First-principles data

Crystal & Functional & BV [V] & E$_{th}$ for electron-initiated impact ionization [eV] & Drift velocity of electrons at breakdown [10⁷ cm/s] \\
\hline
0.96 µm of Al3GaSb4, doped to 1e15 cm⁻³ & VASP (mBJ) & 27.9 & 2.73 & 0.471 \\